Q: What does DFT-LDA give for cubic Co4MnTi (F-43m)?
A: The density of electronic states g(E) within roughly 0.2 eV on either side of the Fermi level is 1.237 states/eV per atom, the degree of spin polarisation around EF is -44.43 % and the largest on-site spin moment is 3.207 μ_B.

Q: What does EAM (force field) give for orthorhombic NiPt5 (Cmmm)?
A: The volume is 14.3 Å^3/atom.

Task: estimate the r2SCAN meta-GGA result for trigonal GeSi2 (P-3m1) (+1.2% biaxial strain in the (0001) plane).
Answer: energy difference ΔE with respect to the unstrained lattice 3.928 meV/atom and average of the two in-plane principal stresses (tension taken as positive) 2.564 GPa

Q: What does HSE06 hybrid DFT give for cubic ordered Hf0.5Zr0.5Mn2 (F-43m) (spins up-up-down-down) (remark: doubtful)?
A: The largest on-site spin moment is 3.238 μ_B.